{"compound": "otherwise H-covered 4H-SiC(0001)", "system": "reaction N2(g) → N2* (addition to dangling bonds; one N atom bonds to each site) at two neighbouring top atoms (bare Si and bare Si), 0.98 nm² simulation cell", "method": "r2SCAN+rVV10", "remark": "its electronic state is in doubt", "TS bond distance N-Si, shorter of the two bonds formed in the reaction [angstrom]": 2.80, "TS bond distance N-Si, longer of the two bonds formed in the reaction [angstrom]": 2.80, "νi(TS), lower bound [cm⁻¹]": 109}
{"compound": "β-Si₃N₄(0001) without adsorbates", "system": "reaction Hf(NMe2)3* → Hf(NMe2)2* + NMe2* (further dissociation; following Hf(NMe2)4 → Hf(NMe2)3* + NMe2*; the grafted Hf is bonded to one N of the surface), 1.50 nm² simulation cell", "method": "r2SCAN+rVV10", "remark": "other bonds change too", "d(N–Si) at the TS (bond formed) [angstrom]": 2.58, "d(Hf–N) at the TS (bond formed) [angstrom]": 2.20, "transition-state interatomic distance of the Hf–N bond broken in the reaction [angstrom]": 5.79, "νi(TS), lower bound [cm⁻¹]": 141}
{"compound": "otherwise H-terminated Si(111)", "system": "reaction NH3(g) → NH2* + H* (dissociative adsorption) at two neighbouring top atoms (bare Si and bare Si), 1.15 nm² simulation cell", "method": "r2SCAN+rVV10", "d(N–Si) at the TS (bond formed) [angstrom]": 1.85, "d(H–Si) at the TS (bond formed) [angstrom]": 1.85, "transition-state interatomic distance of the N–H bond broken in the reaction [angstrom]": 1.40, "νi(TS), lower bound [cm⁻¹]": 1286}